surface-hydroxylated (0001) α-Al₂O₃ (areal density of bridging OH = 15.3 nm⁻²), C atom (in a molecule with no bond to the surface; bonded to 2 H, N and C; one of 2 alike) of intact adsorbed trimethyl(pyrrolidino)silane, coverage 0.73 per nm² by HSE06 ΔSCF on r2SCAN+rVV10 geometries (remark: not checked against measurements) => core-level C 1s binding-energy shift (relative to C bonded to 2 H, N and C in gaseous SiMe3(NC4H8)) -0.88 eV
siloxane-terminated α-quartz SiO₂(0001) surface, C atom (bonded to 3 H and Al; one of 2 alike) of intact adsorbed AlMe2(OiPr), coverage 0.70 per nm² by r2SCAN ΔSCF on r2SCAN+rVV10 geometries (remark: not checked against measurements) => C 1s BE shift from the gas-phase DMAI value for C with bonds to 3 H and Al -0.56 eV, initial-state part of the C 1s shift (relative to C bonded to 3 H and Al in gaseous AlMe2(OiPr)) 0.17 eV, final-state contribution to the C 1s core-level binding-energy shift relative to C bonded to 3 H and Al in gas-phase AlMe2(OiPr) -0.73 eV
hydroxylated (001) surface of monoclinic ZrO₂ with 7.5 bridging OH groups per nm², C atom (in C7H11HfN; bonded to 3 H and N; one of 2 alike) of the adsorbed product of the step O-H* + O-Hf(C5H5)(NMe2)2* → (O)2Hf(C5H5)(NMe2)* + HNMe2 (earlier: HfCp(NMe2)3 binds at O-H and loses NMe2 as HNMe2), coverage 0.93 per nm² by r2SCAN ΔSCF on r2SCAN+rVV10 geometries (remark: not checked against measurements; the product may have lower forms) => C 1s core-level shift (CLS) from the C site with 3 H and one N as bonded neighbors in gas-phase Hf(C5H5)(NMe2)3 -0.44 eV, initial-state contribution to the C 1s core-level shift relative to C bonded to 3 H and N in gas-phase HfCp(NMe2)3 0.59 eV, final-state term of ΔEB(C 1s) relative to C bonded to 3 H and N in gaseous Hf(C5H5)(NMe2)3 -1.03 eV
HfO₂(-111) (monoclinic, hydroxylated, 2.3 terminal OH nm⁻² + 2.3 bridging OH nm⁻²), C atom (in C3H8AlO2; bonded to H, O and 2 C) of the adsorbed product of the step O-AlMe(OiPr)* + H2O → O-Al(OH)(OiPr)* + CH4 (earlier: AlMe2(OiPr) monomer binds at O-H and loses Me as CH4), coverage 0.76 per nm² by PBEsol ΔSCF on r2SCAN+rVV10 geometries (remark: not checked against measurements; the product may have lower forms) => C 1s core-level shift with respect to C bound to H, O and 2 C in gas-phase dimethylaluminum isopropoxide -0.36 eV
SiO₂ on the polar planes of SiC (4H polytype, model 3), C atom (bonded to 1 P at 1.81 Å and 3 Si at 1.89 to 2.03 Å; bonded to the added P; 1.3 Å into the 4H-SiC from the interface at the Si face (0001) of 4H-SiC) at a Si dangling bond (backed by three C) with P in place of the Si (charge +1; spin moment 1 μB; 0.8 Å into the 4H-SiC from the interface at the Si face (0001) of 4H-SiC) in a stack by HSE06 ΔSCF (remark: atoms' shifts narrowly missed their lab check; one small model of the interface; the mean of any spin-split line) => C 1s binding energy shift with respect to the average in the interior of defect-free 4H-SiC 1.52 eV
(0001) face of beta-Si₃N₄ bearing 6.0 OH and 6.0 NH species per square nanometre, C atom (in C12H33N4Zr; bonded to 3 H and C; C-C 1.53 Å; one of 3 alike) of reacted Zr(NEtMe)4 (turned into C12H33N4Zr (with H from the slab, on O)), coverage 0.67 per nm² by r2SCAN ΔSCF on r2SCAN+rVV10 geometries (remark: not checked against measurements; the surface is metastable, as it has a lower form; other products may be lower) => C 1s binding energy shift vs. C bonded to 3 H and C in gas-phase TEMAZ -0.07 eV, initial-state part of the C 1s shift (relative to C bonded to 3 H and C in gaseous Zr(NEtMe)4) 0.62 eV, final-state (screening) part of the C 1s shift (relative to C bonded to 3 H and C in gaseous Zr(NEtMe)4) -0.69 eV
pristine p(2×2)-reconstructed Si(100) with buckled dimers, C atom (in C5H5; bonded to H and 2 C; C-C 1.42 Å) of the adsorbed product of the step MgCp2 → Mg(C5H5)* + C5H5*, coverage 0.85 per nm² by r2SCAN ΔSCF on r2SCAN+rVV10 geometries (remark: not checked against measurements; the product may have lower forms; less sure, as electrons probably drifted into a level that the hole pulls down) => C 1s core-level shift (CLS) referenced to the C atom with H, 2 C and Mg neighbors in an isolated MgCp2 molecule -0.61 eV, final-state effect on the C 1s BE shift, referenced to C bonded to H, 2 C and Mg in the gas-phase MgCp2 molecule -3.13 eV
dimerized (100) surface of Si₀.₅Ge₀.₅ with (2×1) periodicity and one hydrogen atom adsorbed on each dimer atom, C atom (in CH3; bonded to 3 H, and to Si of the surface) of reacted ZnMe2 (split into CH3Zn (on Ge) and CH3 (on Si)), coverage 0.82 per nm² by PBEsol ΔSCF on r2SCAN+rVV10 geometries (remark: not checked against measurements; one random arrangement of the alloy; other products may be lower) => core-level C 1s binding-energy shift (relative to C bonded to 3 H and Zn in gaseous ZnMe2) -0.75 eV
clean Ir(111), C atom (bonded to 3 H and N; one of 8 alike) of intact adsorbed Hf(NMe2)4, coverage 0.98 per nm² by r2SCAN ΔSCF on r2SCAN+rVV10 geometries (remark: not checked against measurements) => core-level C 1s binding-energy shift (relative to C bonded to 3 H and N in gaseous Hf(NMe2)4, a mean over 8 such atoms, after adding the adsorbate-free surface's work function) -0.74 eV, initial-state part of the C 1s shift (relative to C bonded to 3 H and N in gaseous Hf(NMe2)4, a mean over 8 such atoms, after adding the adsorbate-free surface's work function) 1.56 eV, final-state (screening) part of the C 1s shift (relative to C bonded to 3 H and N in gaseous Hf(NMe2)4, a mean over 8 such atoms, after adding the adsorbate-free surface's work function) -2.30 eV
clean (010)-oriented NiSi surface (Pnma convention, b shorter than a and c), C atom (bonded to 3 H and Al) of intact adsorbed AlMeCl2, coverage 0.89 per nm² by RPBE ΔSCF on r2SCAN+rVV10 geometries (remark: not checked against measurements; the thin slab distorts; the surface is metastable, as it has a lower form; at best metastable, as a reacted form is lower; a charge-transfer final state, so the main line may lie higher) => core-level C 1s binding-energy shift (relative to C bonded to 3 H and Al in gaseous AlMeCl2, after adding the adsorbate-free surface's work function) -2.17 eV
bare Mo(110), C atom (in C14H20HfO; bonded to H, 2 C and Hf; one of 3 alike) of reacted Hf(MeCp)2Me(OMe) (rearranged), coverage 0.65 per nm² by r2SCAN ΔSCF on r2SCAN+rVV10 geometries (remark: not checked against measurements; other products may be lower) => core-level C 1s binding-energy shift (relative to C bonded to H, 2 C and Hf in gaseous Hf(MeCp)2Me(OMe), a weighted mean over 8 such atoms, after adding the adsorbate-free surface's work function) -0.57 eV, initial-state part of the C 1s shift (relative to C bonded to H, 2 C and Hf in gaseous Hf(MeCp)2Me(OMe), a weighted mean over 8 such atoms, after adding the adsorbate-free surface's work function) 1.44 eV, final-state (screening) part of the C 1s shift (relative to C bonded to H, 2 C and Hf in gaseous Hf(MeCp)2Me(OMe), a weighted mean over 8 such atoms, after adding the adsorbate-free surface's work function) -2.01 eV
4H-SiC in P63mc, Al on Si's site next to a vacancy of C, 4H polytype, charge -1, on the C site with 4 Si at 1.88 to 1.90 Å and the Si site with 4 C at 1.88 to 1.89 Å, atom: C with 3 Si at 1.84 to 1.86 Å and 1 Al at 1.97 Å, 2.0 Å from the defect by r2SCAN ΔSCF (remark: such values missed their lab check; the ground state's spin is unsure) => carbon 1s core-electron binding energy minus its value at the same site in the defect-free lattice -0.99 eV, C 1s core-level binding energy shift relative to the average over C sites in the perfect crystal -1.01 eV, initial-state C 1s binding-energy shift with respect to the corresponding site in the pristine crystal -0.93 eV, core-hole screening component of the carbon 1s XPS chemical shift vs. the same crystallographic site in the defect-free crystal -0.06 eV
clean W(110), C atom (in C4H9S; bonded to 2 H and 2 C; one of 2 alike) of reacted BuSH (split into C4H9S (on W) and H (on W)), coverage 0.88 per nm² by RPBE ΔSCF on r2SCAN+rVV10 geometries (remark: not checked against measurements; other products may be lower) => core-level C 1s binding-energy shift (relative to C bonded to 2 H and 2 C in gaseous BuSH, the higher in binding energy of 2 such, after adding the adsorbate-free surface's work function) -1.12 eV
clean (110) surface of RuAl, C atom (bonded to 2 H, N and C) of intact adsorbed EtNH2, coverage 1.00 per nm² by r2SCAN ΔSCF on r2SCAN+rVV10 geometries (remark: not checked against measurements) => core-level C 1s binding-energy shift (relative to C bonded to 2 H, N and C in gaseous EtNH2, after adding the adsorbate-free surface's work function) -0.49 eV, initial-state part of the C 1s shift (relative to C bonded to 2 H, N and C in gaseous EtNH2, after adding the adsorbate-free surface's work function) 1.72 eV, final-state (screening) part of the C 1s shift (relative to C bonded to 2 H, N and C in gaseous EtNH2, after adding the adsorbate-free surface's work function) -2.21 eV
hydroxylated hexagonal La2O3(0001), with 10.0 OH per nm², C atom (in C7H12NOZr; bonded to 3 H and N; one of 2 alike) of the adsorbed product of the step O-Zr(C5H5)(NMe2)2* + H2O → O-Zr(C5H5)(NMe2)(OH)* + HNMe2 (earlier: ZrCp(NMe2)3 binds at O-H and loses NMe2 as HNMe2), coverage 0.83 per nm² by r2SCAN ΔSCF on r2SCAN+rVV10 geometries (remark: not checked against measurements; one of several forms of this termination; the surface is metastable, as it has a lower form; the product may have lower forms; a little less sure, as it converged slowly) => ΔBE(C 1s) relative to C bound to 3 H and N in CpZr(NMe2)3 vapor -1.63 eV, screening contribution to the C 1s CLS vs. C bonded to 3 H and N in gas-phase cyclopentadienyl tris(dimethylamido)zirconium -0.92 eV
clean, distorted cubic TaN(100) surface, C atom (bonded to H, C and S, and to Ta of the surface; one of 2 alike) of intact adsorbed thiophene, coverage 0.65 per nm² by r2SCAN ΔSCF on r2SCAN+rVV10 geometries (remark: not checked against measurements; the thin slab distorts; the surface is metastable, as it has a lower form; the slab is probably too thin, so it may be 0.4 eV off) => core-level C 1s binding-energy shift (relative to C bonded to H, C and S in gaseous thiophene, after adding the adsorbate-free surface's work function) -2.79 eV, initial-state part of the C 1s shift (relative to C bonded to H, C and S in gaseous thiophene, after adding the adsorbate-free surface's work function) -0.27 eV, final-state (screening) part of the C 1s shift (relative to C bonded to H, C and S in gaseous thiophene, after adding the adsorbate-free surface's work function) -2.52 eV
O(2×2)/Ru(0001) surface with hcp-site O at 1/4 ML coverage, C atom (bonded to 3 H and C; one of 6 alike) of intact adsorbed SiH2(NHtBu)2, coverage 0.57 per nm² by r2SCAN ΔSCF on r2SCAN+rVV10 geometries (remark: not checked against measurements; at best metastable, as a reacted form is lower) => core-level C 1s binding-energy shift (relative to C bonded to 3 H and C in gaseous SiH2(NHtBu)2, after adding the adsorbate-free surface's work function) -0.62 eV, initial-state part of the C 1s shift (relative to C bonded to 3 H and C in gaseous SiH2(NHtBu)2, after adding the adsorbate-free surface's work function) 0.92 eV, final-state (screening) part of the C 1s shift (relative to C bonded to 3 H and C in gaseous SiH2(NHtBu)2, after adding the adsorbate-free surface's work function) -1.54 eV
clean Co(0001), C atom (bonded to 4 C) of intact adsorbed tBuCOOH, coverage 1.19 per nm² by r2SCAN ΔSCF on r2SCAN+rVV10 geometries (remark: not checked against measurements; the hole is probably overscreened in this small cell; a charge-transfer final state, so the main line may lie higher) => core-level C 1s binding-energy shift (relative to C bonded to 4 C in gaseous tBuCOOH, after adding the adsorbate-free surface's work function) -0.21 eV, final-state (screening) part of the C 1s shift (relative to C bonded to 4 C in gaseous tBuCOOH, after adding the adsorbate-free surface's work function) -1.78 eV
hydroxylated anatase TiO₂(001) surface (4.7 terminal OH/nm²), C atom (bonded to 3 H and C; C-C 1.48 Å) of intact adsorbed acetylacetone (enol), coverage 0.78 per nm² by HSE06 ΔSCF on r2SCAN+rVV10 geometries (remark: not checked against measurements; the real surface's full reconstruction is left out) => C 1s chemical shift ΔEb against C with 3 H and one C as neighbours (the heavy one at 1.49 Å) in acetylacetone vapour 0.01 eV
bare C54-TiSi2(001), C atom (in C9H17N2Zr; bonded to 3 H and N; one of 4 alike) of reacted ZrCp(NMe2)3 (split into C9H17N2Zr (on Si and Ti) and C2H6N (on Ti)), coverage 0.64 per nm² by r2SCAN ΔSCF on r2SCAN+rVV10 geometries (remark: not checked against measurements; the thin slab distorts; the surface is metastable, as it has a lower form; other products may be lower) => C 1s binding energy plus the adsorbate-free surface's work function, minus the 1s binding energy of C bonded to 3 H and N in gas-phase ZrCp(NMe2)3 -1.51 eV, initial-state part of the C 1s shift (relative to C bonded to 3 H and N in gaseous ZrCp(NMe2)3, after adding the adsorbate-free surface's work function) 0.50 eV, final-state (screening) part of the C 1s shift (relative to C bonded to 3 H and N in gaseous ZrCp(NMe2)3, after adding the adsorbate-free surface's work function) -2.01 eV